Calculated properties

Mg$_{2}$SeI$_{2}$ [R$\bar{3}$m] / r2SCAN+rVV10 / hole effective mass (harmonic mean over directions) 0.623 m0